1. Mo_2 on clean monoclinic WO₃(001), lowest flat-lying form: r²SCAN+rVV10 (remark: may include a change of the surface itself) shortest Mo-Mo distance within the cluster 2.29 Å, shortest distance to a surface O atom 1.97 Å, net Bader charge on the cluster 2.39 e, net Hirshfeld spin moment on the cluster 0.8 μB, adhesion energy against the free cluster frozen in this shape (positive if bound) 6.16 eV